Computed values

## monoclinic Sn2Cu5S7 [C2, monoclinic]
HSE06 hybrid DFT results
theoretical band-gap energy: 0.00 eV
observed: Sn2Cu5S7 (C2): optical gap = 1.45 eV (film, 298 K, slight Cu2-xS impurity, Tauc plot)

## triclinic C22H18Cl2N2Pd [P-1, triclinic], external pressure of 2 GPa
HSE06+D3(BJ) results
theoretical band-gap energy: 3.73 eV

## tetragonal AuCu4 [I4/mmm, tetragonal]
HSE12s results
atomic volume: 13.3 Å³ per atom

## rhombohedral PtCuO2 [R-3m, rhombohedral]
TM results
remark: doubtful
average Fermi velocity: 3.265 10⁵ m/s